Formula  Symmetry  Case  experiment  Functional  Calculated E_gap [eV]
trigonal TiO2  P3_121  -  TiO2 (anatase, I41/amd): band gap 3.3 eV (approximate value)  PBE0  5.74
rhombohedral Li2TaNbO6  R3  -  -  PBE  3.56
Hf4S5Se3  Cm  sheet, 2 layers  -  HSE06@PBE  1.69
anatase-type ZrO2  I41/amd  (110) surface, 4.2 Å film  ZrO2 (phase not stated): band gap 5.8 eV (gate oxide)  PBE  2.76